{"compound": "cubic La₃SbI₃(110) surface", "space_group": "I4₁32", "method": "r²SCAN", "work function [eV]": 2.84}
{"compound": "hexagonal NdZnGa(11-24) surface", "space_group": "P6₃mc", "method": "r²SCAN", "surface energy [J/m²]": 1.27}
{"compound": "triclinic Ag₁₆Cu₈RuO₄(PO₄)₇", "space_group": "P1", "method": "r²SCAN", "remark": "the magnetic order is undecided", "net magnetic moment [μB per atom]": 0.02}
{"compound": "tetragonal BeSnP₂", "space_group": "I-42d", "method": "HSE06 with spin-orbit coupling where it matters, averaged at 300 K, over all directions", "mean hole mass in HSE06 [mₑ]": 0.40}
{"compound": "monoclinic Ga₂Se₅", "space_group": "C2/m", "method": "HSE06+D3", "volume [Å³ per atom]": 23.3}
{"compound": "Ge2SiSe6", "space_group": "C2/c", "method": "G₀W₀@r2SCAN (with r2SCAN's spin-orbit coupling added)", "calculated least direct gap by G0W0 with spin-orbit coupling [eV]": 2.37, "calculated excess of the least direct gap over the band gap by G0W0 with spin-orbit coupling [eV]": 0.00}
{"compound": "monoclinic tellurium pentoxide", "space_group": "P2₁", "system": "Ta_Te center", "method": "the study of a defect (r2SCAN, against HSE06's band edges, with one trapped carrier's self-interaction removed)", "defect's formation energy in mid-gap, under the growth that favours it [eV]": 0.89}
{"compound": "orthorhombic HgS₂", "space_group": "Pbca", "system": "no spin", "method": "HSE06", "calculated band gap [eV]": 1.81}
{"compound": "Mg4ZnO5", "space_group": "C2/m", "method": "G₀W₀@r2SCAN, before the exciton", "calculated band gap by G0W0, before the exciton [eV]": 6.52}
{"compound": "triclinic Sr₃Ga₃N₅", "space_group": "P-1", "method": "HSE06", "calculated band gap [eV]": 2.56}
{"compound": "triclinic Ba₄TiN₄", "space_group": "P-1", "method": "r²SCAN", "density [g/cm³]": 5.68, "energy above competing phases [meV/atom]": 44, "cohesive energy [eV/atom]": 4.57}
{"compound": "tetragonal SrMg₃SiN₄", "space_group": "I4₁/a", "method": "r²SCAN", "density [g/cm³]": 3.62, "energy above competing phases [meV/atom]": -48, "cohesive energy [eV/atom]": 4.60}
{"compound": "orthorhombic Cd₂ZnTe₂S", "space_group": "Cmc2₁", "method": "r2SCAN+rVV10", "volume [Å³ per atom]": 28.7}
{"compound": "triclinic CuZr₁₅O₃₂", "space_group": "P1", "method": "r²SCAN", "shear modulus [GPa]": 100, "Young's modulus [GPa]": 260}
{"compound": "monoclinic Cd₂Zn₂TeSe₃", "space_group": "C2", "system": "gap: G0W0, wavelength: 589, thickness: 500", "method": "r2SCAN with spin-orbit coupling, by independent particles and with the shift to G0W0's gap, at long wavelengths", "long-wave refractive index by independent particles with spin-orbit coupling": 2.51, "long-wave birefringence by independent particles with spin-orbit coupling": 0.025}
{"compound": "λ-lanthanum orthoborate(010) surface", "system": "against: GaN", "method": "r²SCAN", "semilocal ionisation energy [eV]": 7.12, "semilocal electron affinity [eV]": 1.87, "barrier for electrons from GaN without a hybrid [eV]": 1.74, "barrier for holes from GaN without a hybrid [eV]": 1.15, "limiting barrier from GaN without a hybrid [eV]": 1.15}
{"compound": "tetragonal HfCu", "space_group": "P4/nmm", "system": "no spin", "method": "r2SCAN+rVV10", "calculated band gap [eV]": 0.00}
{"compound": "hexagonal ZrNbGa(11-20) surface", "space_group": "P6₃/mmc", "method": "r2SCAN+rVV10", "work function [eV]": 4.41}
{"compound": "Ca2TiPt7As2P", "space_group": "I-4m2", "system": "(001) surface", "method": "the study of adsorption in HSE06+D4 (starting from r2SCAN's structures)", "adsorption energy of CO by HSE06+D4 [eV]": -1.27}
{"compound": "orthorhombic K₂LiAlP₂", "space_group": "Ibam", "method": "HSE06", "calculated least direct gap [eV]": 2.98, "density [g/cm³]": 2.10, "energy above competing phases [meV/atom]": -71}
{"compound": "orthorhombic K₂AgVS₄", "space_group": "Fddd", "method": "r2SCAN+rVV10", "density [g/cm³]": 2.99, "energy above competing phases [meV/atom]": -12, "cohesive energy [eV/atom]": 3.89}
{"compound": "Ba2CaMoO6", "space_group": "Fm-3m", "system": "(210) surface", "method": "r²SCAN", "surface energy [J/m²]": 1.03}
{"compound": "monoclinic HfTaSe₄", "space_group": "C2/m", "method": "vdW-DF-cx", "formation energy [eV per atom]": -1.04}
{"compound": "hexagonal LaPt₃Ga₂(10-11) surface", "space_group": "P6/mmm", "method": "r²SCAN", "work function [eV]": 4.17}
{"compound": "beta-plumbous oxide", "system": "Ag_Pb center", "method": "the study of a defect (r2SCAN+rVV10, along one configuration coordinate)", "width of the defect's emission band at half its height, at 300 K [eV]": 0.57, "defect's Huang-Rhys factor": 24.0}
{"compound": "monoclinic In₁₇Al₁₈BP₃₆", "space_group": "Pm", "method": "r2SCANh", "volume [Å³ per atom]": 22.4}
{"compound": "CaGeO3 perovskite", "space_group": "Pnma", "method": "r2SCANh", "calculated least direct gap [eV]": 3.88, "calculated band gap with spin-orbit coupling [eV]": 3.83, "density [g/cm³]": 5.21, "energy above competing phases [meV/atom]": 64, "expt.": "density 5.17 g/cm³ (perovskite)"}
{"compound": "orthorhombic SnP₄O₁₂", "space_group": "Pbcn", "method": "r²SCAN", "bulk modulus [GPa]": 22}
{"compound": "triclinic AuSc₃O₆", "space_group": "P-1", "method": "HSE06", "calculated band gap [eV]": 3.57}
{"compound": "rhombohedral SrCdHf₇O₁₆", "space_group": "R3", "method": "r²SCAN", "volume [Å³ per atom]": 12.3}
{"compound": "tetragonal Cu₂InBS₄", "space_group": "I-4", "method": "r2SCAN+rVV10", "volume [Å³ per atom]": 17.3}
{"compound": "monoclinic Pd₆Pt₃Ga", "space_group": "P2₁/m", "method": "r²SCAN", "shear modulus [GPa]": 57, "Young's modulus [GPa]": 156}